With r²SCAN, we obtain for the (100) surface of Cs3AgF4 in Immm (6.0 Å film) an electron affinity χ of 1.48 eV. Calculations on a neutral Ga vacancy defect (Vac_Ga) in Fe4NiGa2 in #166 (supercell of 28 atoms) with r²SCAN yield a density of states within about 0.4 eV of the Fermi energy of 0.659 states/eV per atom, a spin polarisation in the vicinity of the Fermi level of -41.97 %, a net spin magnetization integrated over the cell of 41.41 μ_B and a largest local spin magnetic moment μ_spin of 2.861 μ_B. With r2SCAN+D3(BJ), we obtain for a neutral Te antisite on the W site (Te_W) in NbWS3Te in #6 (supercell of 36 atoms) an average outward displacement of the defect's nearest neighbors of 0.239 Å and a max. displacement of host atoms of 0.446 Å. With r2SCAN+SOC, we obtain for the (10-11) surface of Pd4Ag in R-3m (7.1 Å film) (remark: doubtful: it includes the strain energy of another functional's geometry) a surface energy σ of 1.66 J/m². Calculations on a Zr8Au(1 0 0) slab in #139 (9.5 Å thick film) with r²SCAN yield a density of states within about 0.2 eV of the Fermi energy of 1.224 states/eV per atom. Calculations on the (100) surface of YPt2GaSi in P4/nmm (4.1 Å film) with r²SCAN yield a density of states within about 0.2 eV of the Fermi energy of 0.532 states/eV per atom. Calculations on Ti3Zn3N in #227 with LDA yield a density of states within about 0.4 eV of the Fermi energy of 0.741 states/eV per atom. With r2SCAN+rVV10, we obtain for a neutral Ag antisite on the Ni site (Ag_Ni) in ZrNi4Ag in #216 (supercell of 24 atoms) a density of states within about 0.4 eV of the Fermi energy of 0.630 states/eV per atom. Calculations on a (10-10) film of Cu7Zn2 (about 12 Å thick, with Ag for the outermost Cu) with HISS (remark: doubtful) yield a work function of 4.60 eV. Calculations on a Zr substitutional on Ta (Zr_Ta) (next to 12 Co, 3 Ta and 1 W) in Ta2WMoCo8 in #156 (substitution level 1/6) with r²SCAN yield a density of states within about 0.4 eV of the Fermi energy of 1.132 states/eV per atom, a spin polarisation in the vicinity of the Fermi level of -28.47 %, a net spin magnetization integrated over the cell of 38.64 μ_B and a largest local spin magnetic moment μ_spin of 1.840 μ_B. Calculations on Na3Ca3Sb2Bi in #189 with GGA-PBEsol yield an E_form of -0.75 eV per atom. Calculations on Sr4Ti2MoRuO12 in I4/mmm with MS2 (remark: doubtful: it includes the strain energy of another functional's geometry) yield an E_form of -2.86 eV per atom. Calculations on a sheet of Re2SeTe3 in P-1 (2 layers) with rVV10 yield an electron band mass of 1.27 m_e. With r²SCAN, we obtain for a V5MoMn4(1 0 1) slab in #123 (11.3 Å thick film) a work function of 4.00 eV. Calculations on SrMg2F6 in #162 with HSEsol yield a calculated energy gap of 9.21 eV. Calculations on a Ni substitutional on Au (Ni_Au) (8-fold site) in Ca2Au3Zn4Sn in #21 (substitution level 1/9) with r²SCAN yield a unit cell dimension a of 5.949 Å, a unit cell dimension b of 5.961 Å, a c lattice constant of 11.33 Å, an average distance from the impurity site to the 8 nearest atoms of 2.695 Å and a relative variation of the volume per atom of -1.895 %.